DFT results

Formula, Case, Functional, Remark, Result
LaScO3 ilmenite, "R-3, cell relaxed at zero pressure", HSE06 on r2SCAN+rVV10 geometries, not checked against measurements; the ilmenite-type cell's phonons weren't tested, calculated band gap 5.60 eV
rock salt AlN with Mg on 33.3% of the cation sites and V on 16.7% of the cation sites, "stress-free, one quasi-random Al24Mg16V8N48 cell", HSE06 on r2SCAN+rVV10 geometries, this method missed its lab check, calculated band gap (counting any defect levels) 1.68 eV